Simulation summary

According to SevenNet-l3i5+D3(BJ) (machine-learned potential), Ca2CdTeO6 in R3, rhombohedral has a bulk elastic modulus of 110 GPa.
At the r2SCAN+SOC level, Rb2AuI in Cmcm, orthorhombic shows a V/N of 43.5 Å^3/atom.
According to MACE-MPA-0 (machine-learned potential), ScZrRuFe in F-43m, cubic has a V/N of 16.5 Å^3/atom.
According to hybrid DFT (HSE06), CsGaAsH in P3m1, trigonal (in the CsGaPH lattice) has a theoretical band-gap energy of 2.08 eV.
According to DFT (r2SCAN), Sr2MgIn3 in Cm, monoclinic has a mean interatomic distance between indium and its 10 nearest neighbouring atoms of 3.372 Å.
At the r2SCAN+SOC level, Cd3SnS2Se2 in Cmmm, orthorhombic (in the Pb3SnS2Se2 lattice) shows a DOS near E_F (about ±0.2 eV) of 0.127 states/eV per atom.
At the AM05 level, MnFeB2 in Amm2, orthorhombic ((001) in-plane biaxial strain of +3%) shows a DOS near E_F (about ±0.2 eV) of 0.566 states/eV per atom, a mean Fermi velocity ⟨v_F⟩ of 2.807 10⁵ m/s, a DOS spin polarization near E_F of -42.61 %, a maximum local spin moment of 1.691 μ_B, a strain-induced change in total energy of 23.67 meV atom⁻¹ and an average of the two in-plane principal stresses (tension taken as positive) of 15.54 GPa.
At the GLLB-SC level, Pb2MgS2Se in P-3m1, trigonal (in the Pb2CdS2Se lattice) shows a theoretical E_g (direct) of 1.649 eV.
According to rigid-ion Morse (force field), Mg5ZnO6 in P-3m1, trigonal (+2.25% biaxial (0001) strain at constant perpendicular cell length) has a strain-induced change in total energy of 11.62 meV atom⁻¹ and an average of the two in-plane principal stresses (tension taken as positive) of 8.299 GPa.
At the HSEsol level, LaAu2AgZn2 in P-3m1 shows a DOS near E_F (about ±0.2 eV) of 0.470 states/eV per atom.
According to DFT (PBEsol), HfFe4Pd in F-43m has a magnetization M of 1.31 μB per atom.
According to WC, ZrNi2Sb in P63/mmc, hexagonal has a theoretical band-gap energy of 0.00 eV.